Calculated properties

* ZrSiO4 (I41/amd), vacancy of O next to interstitial H, charge -3, C1 symmetry, local vibrational mode: the 2nd highest of 3: HSE06 at r2SCAN's lattice ν_harm 1225 cm⁻¹
* amorphous SiO2 with a surface OH density of 4.1 nm⁻², band of the rock of CH3 bonded to Si (the 2nd highest in wavenumber of 3 such; one mode per cell) at the reacting site after the step O-H* + SiMe3(NEt2) → O-SiMe2(NEt2)* + CH4, slab model with a cell area of 1.5 nm²: rev-vdW-DF2 (remark: such values missed their lab check in r2SCAN+rVV10; one small patch, and a learned potential made the glass; the product may have lower forms) ν̃_harm 731 cm⁻¹
* HfZrO4 (Pc), Al on Hf's site next to C on O's site, polar orthorhombic phase, Hf and Zr in alternate (001) planes, charge +3, at a 3-fold site of O, C1 symmetry, local vibrational mode: the 2nd highest of 3, an asymmetric O-C-O stretch: HSE06 at r2SCAN's lattice (remark: its lab check passed, but had no case like this) ν_harm 1342 cm⁻¹
* adsorbate-free Ir(111), band of the umbrella of CH3 bonded to Si (3 modes per cell) at the reacting site before the step Cl* + SiMe3* → SiMe3Cl (earlier: SiMe3Cl dissociates at its bond to Cl), slab model with a cell area of 1.0 nm²: r2SCAN+rVV10 (remark: such values missed their lab check in r2SCAN+rVV10) intensity-weighted average harmonic wavenumber 1255 cm⁻¹, harmonic vibrational frequency upon H-to-D isotopic substitution 981 cm⁻¹
* 4H-SiC, N dopant on a C site complexed with antisite C on the Si sublattice (N_C–C_Si), 4H polytype, charge 0, Cs symmetry, local vibrational mode: the highest of 3, mostly of atoms other than the defect's C and N, in a phonon gap: r²SCAN (remark: its lab check passed, but had no case like this) ν_harm 717 cm⁻¹
* (2×2)-O/Ru(0001), 0.25 ML in hcp hollow sites, band of the skeletal bend at C bonded to three C and Pt (mixed with the skeletal bend at CH bonded to two C and Pt; the higher in wavenumber of 2 such; one mode per cell) at the reacting site after the step Pt(MeCp)Me3 → Pt(MeCp)Me2* + Me*, slab model with a cell area of 1.0 nm²: GGA-PBEsol (remark: such values missed their lab check in r2SCAN+rVV10; the product may have lower forms) ν̃_harm 547 cm⁻¹
* adsorbate-free Ta(110), band of the bend of CH bonded to two C and Ta (mixed with the C-C stretch of CH bonded to two C and Ta; bend of CH bonded to two C and two Ta; the higher in wavenumber of 2 such; one mode per cell) at the reacting site after the step RuCp2 → Ru(C5H5)* + C5H5*, slab model with a cell area of 1.2 nm²: r2SCAN+rVV10 (remark: such values missed their lab check in r2SCAN+rVV10; the product may have lower forms) ν̃_harm 1314 cm⁻¹
* molybdenite (MoS2) (P63/mmc), N dopant on a S site complexed with a F dopant on a S site (N_S–F_S), 2H polytype, at the measured lattice, charge -1, Cs symmetry, local vibrational mode: the 2nd highest of 5: HSE ν_harm 589 cm⁻¹
* 2H-WSe2 (P63/mmc), P dopant on a Se site complexed with a Cl dopant on a Se site (P_Se–Cl_Se), 2H polytype, at the measured lattice, charge 0, C3v symmetry, local vibrational mode: the highest of 2: GGA-PBEsol ν_harm 377 cm⁻¹
* β-Si3N4(0001) surface terminated with 6.0 NH2 and 6.0 NH per nm², band of the wag of CH2 bonded to two C (mixed with the bend of CH bonded to two C and Ru; C-C stretch of CH bonded to two C and Ru; one mode per cell) at the reacting site after the step N-H* + Ru(EtCp)(dmpd) → N-Ru(EtCp)* + Hdmpd (dmpd = 2,4-dimethylpentadienyl), slab model with a cell area of 1.5 nm²: r2SCAN+rVV10 (remark: such values missed their lab check in r2SCAN+rVV10; the product may have lower forms) ν̃_harm 1333 cm⁻¹
* HfO2 (Pca21), La on Hf's site next to N on O's site, charge 0, at a 4-fold site of O, C1 symmetry, local vibrational mode: the only one, mainly a stretch of O-N: r²SCAN (remark: its lab check passed, but had no case like this; the structure may be metastable in r2SCAN; may lie within the host's longitudinal optical band) ν_harm 803 cm⁻¹
* H-terminated Si(100)-(2×1) (one H per dimer atom), gain peak (mostly the umbrella of CH3 bonded to C) in the infrared difference spectrum (after less before, reacting groups only, field normal to the surface, 20 cm-1 line width) of the step Si-H* + Hf(NEtMe)4 → Si-Hf(NEtMe)3* + HNEtMe, slab model with a cell area of 1.2 nm²: r2SCAN+rVV10 (remark: the product may have lower forms) ν̃_harm 1383 cm⁻¹
* adsorbate-free Cu(100), band of the symmetric C-H stretch of CH3 bonded to Si (3 modes per cell) at the reacting site after the step SiMe3(NMe2) → SiMe3* + NMe2*, slab model with a cell area of 1.0 nm²: rev-vdW-DF2 (remark: such values missed their lab check in r2SCAN+rVV10; the product may have lower forms) intensity-weighted average harmonic wavenumber 2899 cm⁻¹
* adsorbate-free Mo(110), band of the symmetric C-H stretch of CH3 bonded to three Mo (one mode per cell) at the reacting site before the step Me* → CH2* + H* (earlier: Me is adsorbed alone), slab model with a cell area of 1.1 nm²: rev-vdW-DF2 (remark: such values missed their lab check in r2SCAN+rVV10) ν̃_harm 2652 cm⁻¹
* cubic Y2O3 (Ia-3), Si dopant on an Y site complexed with a Ca dopant on an Y site (Si_Y–Ca_Y), charge +1, C1 symmetry, local vibrational mode: the 2nd highest of 4, mainly a stretch of O-Si: RPBE at r2SCAN's lattice (remark: its lab check passed, but had no case like this) ν_harm 747 cm⁻¹
* p(2×2) asymmetric-dimer phase of bare Ge(100), band of the C-H stretch of CH3 bonded to N (the lower in wavenumber of 2 such; one mode per cell) at the reacting site after the step SiMe3(NMe2) → SiMe3* + NMe2*, slab model with a cell area of 1.3 nm²: rev-vdW-DF2 (remark: the product may have lower forms) ν̃_harm 2806 cm⁻¹
* gallium nitride (GaN), Be interstitial defect complexed with a Fe dopant on a Ga site (Be_i–Fe_Ga), charge +2, Cs symmetry, local vibrational mode: the highest of 5: PBEsol at r2SCAN's lattice ν_harm 828 cm⁻¹
* zinc telluride (ZnTe), Te vacancy defect complexed with a N dopant on a Te site (Vac_Te–N_Te), charge +1, Cs symmetry, local vibrational mode: the 2nd highest of 6 found about its light atoms: PBEsol at r2SCAN's lattice (remark: the structure may be metastable in r2SCAN; further local modes may be missing) ω_harm (64-site cell, 1 k-point) 504 cm⁻¹
* zinc-blende ZnSe (F-43m), interstitial H next to interstitial H, charge 0, D2d symmetry, local vibrational mode: the highest of 3, mainly a stretch of H-H: r²SCAN ν_harm 4244 cm⁻¹, ω_harm (64-site cell, 1 k-point) 4260 cm⁻¹, harmonic wavenumber with deuterium substituted for both of the defect's hydrogen atoms 3002 cm⁻¹
* 2H-WS2 (P63/mmc), H interstitial defect complexed with a Nb dopant on a W site (H_i–Nb_W), 2H polytype, at the measured lattice, charge 0, C2v symmetry, local vibrational mode: the 3rd highest of 5: RPBE ν_harm 676 cm⁻¹